First-principles data

| Compound | Space group | Case | Method | Remark | Result |
|---|---|---|---|---|---|
| anatase TiO2 | I41/amd | +1% biaxial strain in the (001) plane | DFT (PBEsol) | - | strain energy per atom 1.910 meV/atom; mean biaxial stress (tension positive) 2.894 GPa |
| Sn2SiGe3 | P3m1 | +1.5% biaxial strain in the (0001) plane | GFN1-xTB (tight binding) | - | strain energy per atom 3.911 meV/atom; mean biaxial stress (tension positive) 1.534 GPa |
| tetragonal W₂MoGe₃Si₃ | I4mm | +1% equibiaxial strain in (001) | revTPSS | - | strain energy per atom 4.157 meV/atom; mean biaxial stress (tension positive) 4.739 GPa |
| monoclinic IrAgCdSn | P2₁ | +1.6% equibiaxial strain in (100) | PET-OMAD-S (machine-learned potential) | - | strain energy per atom 4.863 meV/atom; mean biaxial stress (tension positive) 2.516 GPa |
| rhombohedral Bi₂Te₃ | R3̄m | +1% (0001) biaxial strain, out-of-plane dimension fixed | CHGNet 0.3.0+D3(BJ) (machine-learned potential) | - | strain energy per atom 1.538 meV/atom; mean biaxial stress (tension positive) 0.682 GPa |
| cubic Ta₆GeSi | Pm3̄ | -1% equibiaxial strain in (110) | SevenNet-0 (machine-learned potential) | - | strain energy per atom 2.676 meV/atom; mean biaxial stress (tension positive) -2.528 GPa |
| InGa3O6 | R3 | -2.4% biaxial strain in the (0001) plane, other dimensions held | DFT (PBEsol) | - | strain energy per atom 21.41 meV/atom; mean biaxial stress (tension positive) -13.91 GPa |
| rhombohedral In₃GaO₆ | R3 | -1.2% equibiaxial strain in (0001) | PET-OMAD-S (machine-learned potential) | - | strain energy per atom 3.314 meV/atom; mean biaxial stress (tension positive) -3.812 GPa |
| trigonal In₄Ga₄SSe₇ | P3m1 | -0.75% equibiaxial strain in (0001) | SevenNet-l3i5+D3(BJ) (machine-learned potential) | - | strain energy per atom 0.841 meV/atom; mean biaxial stress (tension positive) -0.675 GPa |
| monoclinic In₂Ga₂N₃As | Pm | uniaxial strain ε = +1.5% along [100] | PET-OMAD-S (machine-learned potential) | - | strain energy per atom 1.882 meV/atom; uniaxial stress (tension positive) 2.559 GPa |
| 1T-HfS₂ | - | uniaxial strain ε = +2% along [11̄00] | MACE-MPA-0+D3(BJ) (machine-learned potential) | - | strain energy per atom 3.770 meV/atom; uniaxial stress (tension positive) 2.780 GPa |
| rhombohedral In₂GaAlO₆ | R3 | +3% (112̄0) biaxial strain, out-of-plane dimension fixed | SevenNet-l3i5 (machine-learned potential) | - | strain energy per atom 23.73 meV/atom; mean biaxial stress (tension positive) 10.54 GPa |
| SnSe | - | free-standing 2D crystal, biaxially strained in plane by +4.5% | r2SCAN meta-GGA | doubtful: it relaxed to a cell whose proportions differ from the given one's by over 8% | strain energy per atom 22.39 meV/atom; mean normal membrane stress (tension positive) 1.517 N/m |
| kesterite-type Cu₂ZnSnS₄ | - | -2.4% equibiaxial strain in (001) | r2SCAN meta-GGA | - | strain energy per atom 6.685 meV/atom; mean biaxial stress (tension positive) -2.218 GPa |
| orthorhombic Ti₂NbVO₈ | Cmm2 | [010] axis strained by +3.6%, remaining dimensions unchanged | MACE-MPA-0 (machine-learned potential) | - | strain energy per atom 10.77 meV/atom; uniaxial stress (tension positive) 8.071 GPa |
| orthorhombic MnPO₄ | Cmcm | -2% equibiaxial strain in (001) | DFT (PBEsol) | doubtful: it includes the strain energy of another functional's geometry | strain energy per atom 5.342 meV/atom |
| trigonal Cd₂HgS₂Se | P3m1 | -0.8% equibiaxial strain in (0001) | DFT (PBE) | - | strain energy per atom 1.112 meV/atom; mean biaxial stress (tension positive) -0.679 GPa |
| triclinic Ga₆As₃PSb₂ | P1 | +3% (001) biaxial strain, out-of-plane dimension fixed | PET-OMat-S (machine-learned potential) | - | strain energy per atom 18.29 meV/atom; mean biaxial stress (tension positive) 3.620 GPa |
| orthorhombic Y₃GaO₆ | Cmc2₁ | [001] axis strained by +1%, remaining dimensions unchanged | MACE-MPA-0+D3(BJ) (machine-learned potential) | - | strain energy per atom 1.206 meV/atom; uniaxial stress (tension positive) 2.848 GPa |
| monoclinic Ta₂NbW₂C₅ | C2/m | [001] axis strained by +1.5%, remaining dimensions unchanged | PET-OMAD-S (machine-learned potential) | - | strain energy per atom 3.236 meV/atom; uniaxial stress (tension positive) 6.411 GPa |
| trigonal Cd₃S₂Se | P3m1 | uniaxial strain ε = +1% along [0001] | MACE-MPA-0 (machine-learned potential) | - | strain energy per atom 0.473 meV/atom; uniaxial stress (tension positive) 0.566 GPa |
| cubic Ag₃CuI₄ | P4̄3m | +2.4% equibiaxial strain in (110) | MACE-MPA-0 (machine-learned potential) | - | strain energy per atom 4.759 meV/atom; mean biaxial stress (tension positive) 0.927 GPa |
| InGaPAs | P3m1 | +2.4% biaxial strain in the (0001) plane, other dimensions held | DFT-LDA | - | strain energy per atom 13.49 meV/atom; mean biaxial stress (tension positive) 3.642 GPa |
| WSSe | - | free-standing 2D crystal, biaxially strained in plane by +1% | GFN1-xTB (tight binding) | - | strain energy per atom 2.453 meV/atom; mean normal membrane stress (tension positive) 1.261 N/m |